DFT results

| Compound | Space group | System | Functional | Cleaving energy [J/m2] |
|---|---|---|---|---|
| ordered ZrS0.5Se1.5 | Pmn21, No. 31 | sheet, 2-layer stack | r2SCAN+D3(BJ) | 0.34 |
| NbMo2Se6 | Cm, No. 8 | sheet, 1-layer | r2SCAN+D3(BJ)-ATM | 0.37 |
| ilmenite-type SnTiO3 | - | sheet, 2-layer stack | optPBE-vdW | 0.21 |
| SnZnTe2 | P63mc, No. 186 | sheet, 2-layer stack | PET-OMAD-S+D3(BJ) (machine-learned potential) | 0.61 |
| PdSe6I2 | P-1, No. 2 | sheet, 4-layer stack | r2SCAN+D3(BJ) | 0.38 |
| C3N2H4I | C2/m, No. 12 | sheet, 2-layer stack | LDA | 0.27 |
| SiP | R3m | sheet, 1 layer | r2SCAN+D3(BJ) | 0.31 |
| InRhBr6 | C2, No. 5 | sheet, 2-layer stack | MACE-MPA-0+D3(BJ) (machine-learned potential) | 0.21 |